DFT results

Compound, Symmetry, Functional, Remark, Result
PtSnSe, Pca21, CAM-B3LYP, -, calculated band gap 2.8 eV
AgBS₂, I4̄2d, PBEsol+D3(BJ), doubtful: it includes the strain energy of another functional's geometry, energy of formation -0.4 eV per atom